{"compound": "GeSiS2Se2", "space_group": "C2", "method": "r2SCAN0", "computed band gap [eV]": 3.76}
{"compound": "ZnHgCd2Te4", "space_group": "P-4m2, tetragonal", "method": "PBEsol", "bulk modulus [GPa]": 44}
{"compound": "LiAgP2", "space_group": "C2/m", "method": "PBEsol", "formation energy [eV/atom]": -0.20}
{"compound": "CoLaSb2", "space_group": "P4/nmm, tetragonal", "method": "PBEsol+DMFT", "largest lasting moment of a d shell in the paramagnet [μB]": 0.685, "largest instantaneous moment of a d shell [μB]": 1.509, "mass enhancement of the quasiparticles": 2.172}
{"compound": "VWSiGe3", "space_group": "Cm, monoclinic", "method": "r²SCAN", "density [g/cm³]": 9.302, "mean distance to the nearest neighbour [Å]": 2.615, "lattice constant a [Å]": 8.717, "lattice constant b [Å]": 3.261, "lattice constant c [Å]": 6.513, "β of the conventional cell [°]": 112.0}
{"compound": "W4S3Se5", "space_group": "P3m1, trigonal", "system": "biaxially strained by +1.2% in the (0001) plane", "method": "r2SCAN+D3(BJ)", "remark": "without LO-TO splitting", "highest zone-center phonon frequency [cm-1]": 417}
{"compound": "B-Ta2O5", "method": "HSE06+BSE", "binding energy of the lowest direct exciton [eV]": 0.495, "energy of the lowest bright exciton [eV]": 4.411, "refractive index at 589 nm with excitons": 2.408, "measured": "Ta2O5 (phase not stated): refractive index = 2.28 (at 400 nm)"}
{"compound": "GeSiC2", "space_group": "P-6m2, hexagonal", "system": "uniaxial [11-20] strain of -1%", "method": "M11", "computed smallest direct gap [eV]": 6.755}